Task: estimate the vdW-DF2 result for WF6/Ru(0001), clean surface (intact molecule, surface coverage 0.99 nm^-2).
Answer: minimum W-Ru distance between adsorbate W and surface Ru 2.50 Å